With DFT (LDA), we obtain for Ta3CN2 in R32 an enthalpy of formation of -1.36 eV atom⁻¹.

In experiments on bulk ZrS2 (phase not stated), the band gap is 1.68 eV (single crystal, 298 K, indirect, E perpendicular to c, optical transmission). With PBE0@PBE, we obtain for the (0 1 0) face of ZrS2 in P21/c (9.5 Å thick film) a calculated bandgap energy of 2.43 eV.

With rSCAN, we obtain for Zn4Se3S in P-43m a mixing energy relative to ZnS and ZnSe in the F-43m structure of 7.476 meV per atom.

With MACE-MPA-0 (machine-learned potential), we obtain for a neutral Mo vacancy in WMoTe4 in P-6m2 (24-atom cell, from the pure elements) (remark: doubtful: it includes the strain energy of another functional's geometry) an energy of formation of 2.21 eV.